Within EAM (force field), WTa3 intermetallic [No. 65] is found to have a min. optical phonon freq. at Γ (imag. as negative) of 61.32 cm-1.